Within r²SCAN, monoclinic La2FeIrO6 [P21/c] is found to have a shear modulus of elasticity of 59 GPa and an elastic modulus of 159 GPa.
monoclinic CaGeSiO5 [C2/c] was studied in r²SCAN, where its shear modulus of elasticity equals 69 GPa and its elastic modulus equals 180 GPa.
hexagonal TiAuGa [P63/mmc] was studied in r²SCAN, where its shear modulus of elasticity equals 56 GPa and its elastic modulus equals 148 GPa.
Within r²SCAN, monoclinic cadmium tetraphosphide [P21/c] is found to have a shear modulus of elasticity of 32 GPa and an elastic modulus of 83 GPa.
tetragonal NaCa2Ru2Si2 [I4/mmm] was studied in r²SCAN, where its shear modulus of elasticity equals 32 GPa and its elastic modulus equals 76 GPa.
Within r²SCAN, rhombohedral SrTi(BO3)2 [R-3c] is found to have a shear modulus of elasticity of 46 GPa and an elastic modulus of 123 GPa.
Within r²SCAN, YZr2CuGa2 [Cmcm] (no spin) is found to have a shear modulus of elasticity of 47 GPa and an elastic modulus of 122 GPa.
orthorhombic ScPtGa2 [Cmcm] was studied in r²SCAN, where its shear modulus of elasticity equals 59 GPa and its elastic modulus equals 153 GPa.
Within r²SCAN, ScHfReIr7 [Amm2] is found to have a shear modulus of elasticity of 151 GPa and an elastic modulus of 386 GPa.
hexagonal LaPdAs [P63/mmc] was studied in r²SCAN, where its shear modulus of elasticity equals 42 GPa and its elastic modulus equals 111 GPa.
monoclinic scandium arsenate [P21/c] was studied in GGA-PBE, where its shear modulus of elasticity equals 106.1 GPa and its elastic modulus equals 265 GPa.
hexagonal Sc3CoAl3Si2 [P-62m] was studied in r²SCAN, where its shear modulus of elasticity equals 92 GPa and its elastic modulus equals 218 GPa.